Within ωB97M-V/SMD//B3LYP-D4 with 12 explicit outer waters, the aqueous [Fe(CH<sub>2</sub>N<sub>5</sub>)(OH)(H<sub>2</sub>O)<sub>4</sub>] complex (octahedral, quintet, ligand bound by 1 ring N; ligand, in any protonation state: 5-aminotetrazolate) is found to have an intrinsic atomic orbital charge summed over the explicit outer waters of -0.12 e.
the reaction RhCl3* → RhCl2* + Cl* on Si-terminated MnP-type RhSi(011) (axes b < a < c) precovered with 7.6 Cl per nm² (1.58 nm² cell) was studied in harmonic transition-state theory on RPBE//rev-vdW-DF2 (remark: the layer rearranges into a higher form than its reference, and a lower one may exist; any barrier to entering the layer is left out; may be too fast, as any rise to the separated fragments isn't counted), where its log10(reaction probability per collision from the gas) at 300 °C, site blocking by the layer ignored equals -11.4.
Within rev-vdW-DF2, CHOH* on Rh(111) with C5H5 preadsorbed at 1.9 nm⁻² (slab area 1.57 × 10⁻¹⁴ cm² per cell) (remark: this method missed its lab check on clean surfaces; the clean surface's cell may differ in width) is found to have a change in adsorption energy relative to the clean surface (positive = weaker binding) of 0.03 eV.
Within DFT-r2SCAN, O at an interstitial site near the interface between (001)-oriented bixbyite In<sub>2</sub>O<sub>3</sub> and an amorphous Al<sub>2</sub>O<sub>3</sub> overlayer (2.7 Å into amorphous Al<sub>2</sub>O<sub>3</sub> from interface 2, bonded to 1 Al + 1 In + 1 O at charge +2 and to 2 Al + 2 In at charge -2) (remark: one site in one model; the glass itself may hold the carrier; not converged with the cell's size; its depth differs with its charge; the same calculation in HSE06 missed its lab check) is found to have an ε(+2/0) − E<sub>VBM</sub> of bixbyite In<sub>2</sub>O<sub>3</sub> of 0.54 eV.
The step along [1-11] on the (110) surface of WSi<sub>2</sub> (tungsten silicide) (unreconstructed single-height step, C11b lattice, vicinal (4 3 -1) slab with 13.7 Å terraces, edge termination ranked second in PBEsol energy at midway μ, least coordinated atom Si (5 neighbours), off-stoichiometric with 1 extra Si atom per period) was studied in r2SCAN+rVV10 on rescaled PBEsol geometries (remark: such dipoles came out smaller than the few measured ones), where its step-edge dipole p<sub>step</sub> per unit cell along the step (positive if the work function drops) equals -0.605 D.
Within DD-r2SCAN, Tc at the Ti position (Tc<sub>Ti</sub>) in rutile (titanium(IV) oxide) (spin state with total moment 3 μB for defect charge 0 and 2 μB for defect charge -1) (remark: depends on the cell's size; from an extrapolated curve; such values missed their lab check) is found to have an E<sub>rel</sub> (q = -1, from the q = 0 geometry) of 0.78 eV and a Huang–Rhys factor in charge state -1, starting from the geometry of charge state 0 of 19.
One impact of a neutral 15 eV Ar atom on reconstructed β-Si<sub>3</sub>N<sub>4</sub>(0001) without any termination (0° incidence, aimed 0.1 Å from the midpoint of the widest opening between the uppermost atoms, line of flight 0.24 Å from a N atom lying 1.7 Å beneath the top and 1.54 Å from a Si atom lying 1.9 Å beneath the top, T<sub>slab</sub> = 0 K, depths below the topmost host atom (negative above)) was studied in r2SCAN molecular dynamics (remark: one trajectory, not a mean), where its projectile kinetic energy at 1.3 fs equals 15.02 eV, its projectile kinetic energy at 8.9 fs equals 14.72 eV, its projectile kinetic energy at 16.8 fs equals 12.52 eV, its projectile kinetic energy at 24.1 fs equals 6.51 eV, its projectile kinetic energy at 28.2 fs equals 3.47 eV and its projectile kinetic energy at 64.9 fs equals 1.04 eV.
The reaction Si-CH3 + H2S → Si-SH + CH4 of one molecule with one Si-CH3 bond in amorphous Si<sub>40</sub>C<sub>44</sub>H<sub>60</sub> (SiC:H, [H] = 42 at.%) (one 1.86-Å bond chosen as typical, the Si under attack bonded to 4 C, the departing C to 3 H and 1 Si at 107°, 113° and 114° to that bond, in the reacted structure) was studied in r2SCAN+rVV10 (remark: the glass is a bond-switching model), where its net charge on the attacked Si by Bader partitioning equals 2.69 e and its QTAIM charge of the molecule's S atom equals -0.69 e.
Si<sub>3</sub>H<sub>8</sub>* on Si-terminated NbSi<sub>2</sub>(10-12) precovered by CH<sub>3</sub>O* at 7.8 nm⁻² (slab area 1.53 × 10⁻¹⁴ cm² per cell) was studied in r2SCAN+rVV10//rev-vdW-DF2 (remark: the same calculation in rev-vdW-DF2 missed its lab check on clean surfaces; the surface itself rearranges; an adsorbed state may be short-lived; it may split as it lands), where its surface binding energy of the adsorbate, E<sub>b</sub> (negative if bound) equals -0.36 eV.
Within r2SCAN+rVV10, a (001)-oriented tetragonal PbZr<sub>0.5</sub>Ti<sub>0.5</sub>O<sub>3</sub> film (P4mm) sandwiched between shorted oxygen-terminated IrO<sub>2</sub>(101) electrodes (11 cation planes thick, ending in PbO, ordered alloy, rutile IrO2 strained to fit the film, single domain, planes counted from the interface that the polarization points away from) (remark: not checked against measurements; the electrode is strained by up to 5.9%; an interface reacted) is found to have an average cation charge from Bader analysis in cation layer 7 of 1.40 e, an average cation charge from Bader analysis in cation layer 8 of 2.46 e, an average cation charge from Bader analysis in cation layer 9 of 1.40 e, an average cation charge from Bader analysis in cation layer 10 of 2.45 e and an average cation charge from Bader analysis in cation layer 11 of 1.28 e.
Within HSE06 ΔSCF on r2SCAN geometries, Be on Al's site next to Y on Al's site in wurtzite AlN [P63mc] (charge -1, atom: Y with 5 N at 2.13 to 2.75 Å, part of the defect) (remark: such values missed their lab check, which had only other elements) is found to have an Y 3d core-level binding energy shift relative to substitutional Y on the Al site in charge state 0 of -0.61 eV.
Within LAK on r2SCAN geometries, an In atom (bonded to 5 O; to 6 O without the defect; 3.53 Å from the defect) at interstitial H (charge +1; as a hydroxyl; nearest metals Zn at 2.5 Å, In at 2.7 Å, Zn at 2.7 Å, In at 2.8 Å and In at 3.5 Å) in non-crystalline In–Ga–Zn oxide with [In]:[Ga]:[Zn] = 2:1:2 (remark: such values missed their lab check, which had only other elements; a learned potential made the glass; includes a lasting rearrangement of the glass; the sign means little, as η is near 1) is found to have a ¹¹⁵In C_Q of 330 MHz.
A H interstitial defect next to a H interstitial defect (H<sub>i</sub>–H<sub>i</sub>) in theta-aluminum(III) oxide (charge +1, spin 1/2, about C1 symmetry, nucleus: Al with 6 O at 1.85 to 2.01 Å, 3.99 Å from the atom with the most spin) was studied in PBEsol on HSE06 geometries (remark: this charge is never the stable one), where its quadrupole coupling constant C<sub>Q</sub>(²⁷Al) equals 3.13 MHz and its net spin within the atom's Voronoi cell equals 0.006 electrons.
The reaction B-C + HBr → B-Br + H-C of one molecule with one B-C bond in amorphous SiBCN with 8% H (modelled as Si28B24N54C8H10) (lowest found in a search over such bonds) was studied in rev-vdW-DF2 on r2SCAN+rVV10 geometries (remark: the same calculation in r2SCAN+rVV10 missed its lab check on reaction energies; the glass is a bond-switching model; this glass's gap and easiest reactions may be those of defects), where its ΔE<sub>rxn</sub> (vs. free molecule + empty glass, negative = favourable) equals -1.22 eV.
A substitutional Al atom next to a substitutional Au atom (Al<sub>Si</sub>–Au<sub>Si</sub>) in diamond cubic elemental silicon [Fd-3m] (charge 0, spin 1, about C3v symmetry, nucleus: Si with 4 Si at 2.36 to 2.37 Å, 5.78 Å from the atom with the most spin, mean of 3 alike) was studied in DD-PBE0 on HSE06 geometries (remark: the ground state is unsure; the isotropic part lacks core polarization), where its A<sub>iso</sub>(²⁹Si) equals -4.93 MHz and its axial component b of the ²⁹Si hyperfine tensor (A∥ = a + 2b) equals -1.46 MHz.
The reaction B-O + HBr → B-Br + H-O of one molecule with one B-O bond in borophosphosilicate glass (BPSG) with 3 B and 2 P atoms per 14 Si atoms (Si<sub>28</sub>B<sub>6</sub>P<sub>4</sub>O<sub>75</sub> cell) (lowest of all such bonds tested) was studied in rev-vdW-DF2 on r2SCAN+rVV10 geometries (remark: the same calculation in r2SCAN+rVV10 missed its lab check on reaction energies; the glass is a bond-switching model; the attacked bond doesn't fully break), where its ΔE<sub>rxn</sub> (vs. free molecule + empty glass, negative = favourable) equals -0.21 eV.
Within optB88-vdW//rev-vdW-DF2, the reaction NH3* + Cl* → NH2* + HCl* on Si-terminated Mo5Si3(110) (remark: not checked against measurements) is found to have a ΔE of reaction with adsorbates at infinite separation of 1.04 eV.
the reaction Mo(PhEt)2* → Mo(PhEt)* + PhEt* on Mo(321) precovered with 7.8 H per nm² (1.67 nm² cell, PhEt: ethylbenzene) was studied in optB88-vdW//rev-vdW-DF2 (remark: the same calculation in rev-vdW-DF2 missed its lab check on clean surfaces' barriers; any barrier to entering the layer is left out; DFT didn't follow the whole path), where its energy of the activated complex relative to the reactant in the gas phase equals -4.26 eV.
The band of the Si-O stretch of OH bonded to Si (mixed with the motion of the slab's own bonds; 4 modes per cell) at the reacting site after the step O-H* + SiMe3(NEt2) → O-SiMe2(NEt2)* + CH4 on a-SiO<sub>2</sub> with 4.1 surface OH sites per nm² (computational cell 1.5 nm² in area) was studied in DFT-PBEsol (remark: not checked against measurements; one small patch, and a learned potential made the glass; the product may have lower forms), where its IR intensity per cell with the field normal to the surface equals 150 km/mol.
An H atom (of a hydroxyl; nearest O at 0.978 and 2.44 Å; its O has Ga at 1.94 Å (which has 4 O), In at 2.29 Å (5 O), In at 2.35 Å (6 O)) at interstitial H (charge +1; as a hydroxyl; nearest metals Ga at 2.4 Å, In at 2.6 Å, In at 2.7 Å, In at 3.4 Å and In at 3.6 Å) in amorphous oxide of In and Ga in the atomic ratio 3:1 was studied in LAK on r2SCAN geometries (remark: such values missed their lab check, which had only other elements; a learned potential made the glass), where its electric quadrupole coupling constant C_Q of the ²H nucleus equals 0.266 MHz and its quadrupole asymmetry parameter η equals 0.04.
Ca at the Y position next to Zr at the Y position (Ca<sub>Y</sub>–Zr<sub>Y</sub>) in bixbyite yttrium sesquioxide (charge +1, spin 1/2, on the Y site with 6 O at a mean 2.28 Å and the Y site with 6 O at a mean 2.28 Å, about C1 symmetry, nucleus: O with 4 Y at 2.25 to 2.34 Å, 2.85 Å from the atom with the most spin) was studied in DFT-HSE06, where its Fermi contact hyperfine coupling a<sub>iso</sub> of ¹⁷O equals -6.97 MHz, its axial component of the ¹⁷O hyperfine tensor, (A∥ − A<sub>iso</sub>)/2 equals -10.0 MHz, its ¹⁷O quadrupole coupling constant equals 0.88 MHz, its η equals 0.88, its net spin within the atom's Voronoi cell equals 0.058 electrons and its site-projected net spin of s character (PAW sphere) equals 0.001 electrons.
Within DFT-r2SCAN, an O atom (bonded to 1 In and 2 Ga; 2.68 Å from the defect) at an O vacancy (charge 0; the missing O was bonded to 1 In and 2 Ga; nearest metals Ga at 1.8 Å, In at 1.8 Å, Ga at 2.6 Å, Ga at 3.3 Å and Ga at 3.3 Å) in non-crystalline In–Ga–Zn oxide with [In]:[Ga]:[Zn] = 1:4:1 (remark: not checked against measurements; a learned potential made the glass; with the core hole its sign may differ) is found to have an initial-state chemical shift of the O 1s binding energy from its mean in the defect-free film of -0.60 eV and an O 1s binding energy shift without final-state effects, relative to the same atom in the absence of the defect of 0.22 eV.
tetragonal Pt<sub>2</sub>Si (diplatinum silicide) [I4/mmm] (under (011)[11-1] shear, all other stress components relaxed) was studied in RPBE (remark: not checked against measurements; the crystal gives way abruptly), where its engineering shear strain γ<sub>m</sub> corresponding to the stress maximum equals 5.2 %.
An O atom (neighbours Ga at 1.93 Å (which has 4 O), Ga at 1.96 Å (3 O), Ga at 2.05 Å (4 O), In at 2.31 Å (5 O); 3.44 Å from the defect) at an O vacancy holding one H (charge 0; as H on metal; the missing O was bonded to 2 In and 2 Ga; nearest metals Ga at 1.7 Å, Ga at 2.3 Å, In at 2.4 Å, In at 2.6 Å and Ga at 3.6 Å) in amorphous oxide of In and Ga in the atomic ratio 1:2 was studied in LAK on r2SCAN geometries (remark: a learned potential made the glass; it may ionize in a larger cell; this form is never the stable one in HSE06), where its spin-up minus spin-down s-electron count in the atomic PAW sphere equals 0.009 electrons and its p-projected spin density integrated over the atomic PAW sphere equals 0.047 electrons.
Within ωB97M-V/C-PCM//B3LYP-D4, the aqueous cleavage of the Si-O bond of Si(OH)3-OSi(OH)3 (a cluster model of SiO2) by acid hydrolysis with H3O⁺ (6 further explicit waters, etchant at 1 mol/L, an alternative to the lowest path found, associative path) (remark: this method missed its lab check; probably too high, as the hydronium must stay beside the bond) is found to have an effective activation Gibbs energy at 25 °C (maximum rise above the lowest preceding minimum, reactants included) of 94.7 kJ/mol.
the gas-phase dissociative electron attachment e⁻ + CrO2(NMe2)2 → CrO(NMe2)2 + O⁻ was studied in B2GP-PLYP-D3(BJ)//ωB97X-D3(BJ) (remark: not checked against measurements; the double hybrid and the other functionals disagree; spin-contaminated), where its reaction threshold energy from thermochemistry at 0 K equals 5.40 eV.
Within RPBE//rev-vdW-DF2, the reaction Al(C2H5)3* → Al(C2H5)2* + C2H5* on Al/Co-terminated CoAl(110) precovered with 2.2 CH2CHCH2 per nm² (0.91 nm² cell) (remark: no saddle, as the path falls straight to the products) is found to have an apparent activation energy along the proposed path, relative to the reactant in the gas phase of 1.15 eV.
An ordered monolayer of the amine C12H27N (R-NH2 → RNH2*, R = dodecyl) on bare θ-TaN(0001), ending in Ta (3.84 molecules per nm², 2 per cell) was studied in rev-vdW-DF2 (remark: this kind of calculation missed its lab check; such changes were mostly too negative), where its work-function modification Δϕ due to the coating equals -2.54 eV.
Within ωB97M(2) with measured sublimation enthalpies and rev-vdW-DF2's formation energy of the solid, the reaction NiCp(NO)(g) + 6/5 SiH3Cl(g) → NiSi(s) + 4/5 CpH(g) + 1/5 SiCl2(g) + CO(g) + 4/5 HCl(g) + NH3(g) (remark: the same calculation in ωB97M-V missed its lab check) is found to have a reaction enthalpy ΔH at T = 298 K of -1.91 eV.
A Zn atom (bonded to 4 O; 3.58 Å from the defect) at an O vacancy with one H 2.7 Å away (charge -1; as H on metal; the missing O was bonded to 1 In, 1 Ga and 1 Zn; the metals nearest to the vacant site are In at 1.3 Å, Ga at 1.6 Å, Zn at 2.7 Å, In at 3.1 Å and Ga at 3.4 Å) in amorphous InGaZnO4 (cooled at 270 K/ps) was studied in DFT-r2SCAN (remark: not checked against measurements; a learned potential made the glass; metals trap two of the electrons, and in HSE06 such forms are almost never as stable as charge +1; without the cell's charged background, about 0.2 eV higher per unit of positive charge; with the core hole its sign may differ), where its initial-state chemical shift of the Zn 1s binding energy from its mean in the defect-free film equals -0.04 eV and its Zn 1s binding energy shift without final-state effects, relative to the same atom in the absence of the defect equals -0.01 eV.
Within HSE06 on r2SCAN+rVV10 geometries, R3c LiNbO<sub>3</sub> with a 180° domain wall on (11-20) (180° Y wall under -3% basal-plane biaxial strain) (remark: not checked against measurements) is found to have a theoretical electronic band gap (of a single domain, on the supercell's k-mesh) of 5.01 eV, a theoretical electronic band gap (with the walls, on the supercell's k-mesh) of 4.54 eV, an upward shift of the valence band top from its single-domain position of 0.09 eV and a CBM relative to the single-domain CBM of -0.39 eV.
An ordered monolayer of the sulfonic acid C8H18O3S (R-SO3H → RSO3* + H*, R = octyl, H* on a surface anion) on bare β-Ga<sub>2</sub>O<sub>3</sub>(010) (coverage 2.91 molecules nm⁻², 2 per surface cell) was studied in rev-vdW-DF2 (remark: not checked against measurements; the uncoated surface has a lower, rebuilt form), where its energy of reaction per attached molecule starting from the unfunctionalised substrate and the gas (negative if downhill) equals -3.45 eV and its reaction energy per unit area relative to the uncoated surface and gas-phase molecules (negative = favorable) equals -10.1 eV/nm².